DFT results

1. hydroxylated (101) face of α-cristobalite SiO2 with 4.9 OH nm⁻² present as single silanols, band of the skeletal bend at CH bonded to two C and Ir (mixed with the antisymmetric Ir-C stretch of CH bonded to two C and Ir; skeletal bend at Ir bonded to four C and O; the 4th highest in wavenumber of 4 such; one mode per cell) at the reacting site after the step O-H* + Ir(MeCp)(chd) → O-Ir(chd)* + MeCpH (chd = 1,3-cyclohexadiene), cell covering 1.6 square nanometres: PBEsol (remark: such values missed their lab check in r2SCAN+rVV10; the product may have lower forms) harmonic vibrational frequency 442 1/cm
2. gallium zinc oxide (amorphous, 1 Ga per 1 Zn), Zn atom (bonded to 4 O; 3.80 Å from the defect) at an O vacancy (charge 0; the missing O was bonded to 2 Ga and 1 Zn; nearest metals Ga at 1.7 Å, Zn at 1.9 Å, Ga at 2.9 Å, Ga at 3.0 Å and Ga at 3.6 Å): HSE06 on r²SCAN geometries (remark: such values missed their lab check; a learned potential made the glass; includes a lasting rearrangement of the glass) ⁶⁷Zn NMR quadrupolar coupling parameter C_Q 10.9 MHz